compound & case & functional & remark & ground-state partial charge on W from Bader analysis [e] & q_Bader(W) with the core hole (hole charge included) [e] \\
\hline
bare W(110) & surface W atom (bonded to 10 W, and to 2 C and Ni of the adsorbate; level with the adsorbate-free surface's top heavy atom) beside the adsorbed product of the step Ni(CO)4 → Ni(CO)3* + CO*, coverage 0.88 per nm² & r²SCAN on r²SCAN+rVV10 geometries & the product may have lower forms & 0.33 & -0.27 \\